Compound  Space group  Functional  Result
Lu4PdGa12  Im-3m  PBEsol, Reuss's bound at 300 K  Reuss-averaged bulk modulus at room temperature (PBEsol) 85 GPa
rhombohedral beta-cuprous thiocyanate  -  r2SCAN meta-GGA  electronic contribution to the dielectric constant 4.66
Ba5Zn2Ga3Pb  P-6m2  phonons alone in r2SCAN, at 300 K  electronic mean free path ℓ at room temperature 11.1 nm
K2PdH3  Immm  r2SCAN+rVV10  density 3.14 g cm⁻³; decomposition energy ΔE_d (compound minus competing phases) 34 meV/atom; atomization energy per atom 2.51 eV atom⁻¹; N(E_F) 0.14 per eV per atom